First-principles data

A (110) slab of orthorhombic HfSnS$_{4}$ in Imma (5.1 Å thin film) was studied in HSE06@PBE, where its ionization potential equals 6.62 eV. The (111) surface of vacancy-ordered double perovskite Cs2SnCl6 in Fm-3m (17.9 Å film) was studied in r2SCAN+rVV10, where its ionization potential equals 7.12 eV. Within DFT (PBE), a (11$\bar{2}$0) slab of trigonal ordered Mg$_{0.5}$Zn$_{0.5}$O in P3m1 (9.8 Å thin film) is found to have an ionization potential of 5.47 eV. The (010) surface of NaLiAl2O4 in C2/m (4.3 Å film) was studied in DFT (PBE), where its ionization potential equals 5.00 eV. Within DFT (PBEsol), a (010) slab of beta-digallium triselenide in Cc (11.7 Å thin film) is found to have an ionization potential of 5.40 eV. Within TPSS, a (010) slab of monoclinic LaYSc$_{2}$O$_{6}$ in Cm (5.2 Å thin film) is found to have an ionization potential of 4.26 eV. The (110) surface of zinc-blende InSb in F-43m (11.7 Å film) was studied in r2SCAN meta-GGA, where its ionization potential equals 4.74 eV. Measurements on it find an ionisation energy of 4.77 eV (single crystal, (110) face, photoelectric threshold). A (001) slab of tetragonal Ag$_{4}$WO$_{4}$ in I4/mmm (4.8 Å thin film) was studied in DFT-LDA, where its ionization potential equals 5.46 eV. Within HSEsol, a (11$\bar{2}$0) slab of trigonal ordered CdSe$_{0.5}$Te$_{0.5}$ in P3m1 (6.8 Å thin film) is found to have an ionization potential of 6.21 eV. Within r2SCAN meta-GGA, a (11$\bar{2}$0) slab of trigonal ordered Sn$_{0.25}$Ge$_{0.75}$ in P3m1 (8.3 Å thick hydrogen-passivated film) is found to have an ionization potential of 4.78 eV. A sheet of Ga2TeS was studied in DFT (PBE) (remark: doubtful), where its ionization potential equals 5.52 eV. A (110) slab of B3 zinc(II) oxide (8.1 Å thin film) was studied in DFT (PBEsol), where its ionization potential equals 5.99 eV. Experiment gives ZnO (P63mc) an ionisation energy of 7.47 eV.